Calculated properties

Compound	Symmetry	Theory	Remark	Highest Γ-point phonon frequency [cm⁻¹]
CdHgSSe	P3m1	Stillinger-Weber (force field)	without LO-TO splitting	357
TaWMo2	Cmm2	EAM (force field)	without LO-TO splitting	260
TaNbAl6	C2/m	SevenNet-0 (machine-learned potential)	without LO-TO splitting	328
InAuPdSn	P3m1	GGA-PBEsol	without LO-TO splitting	194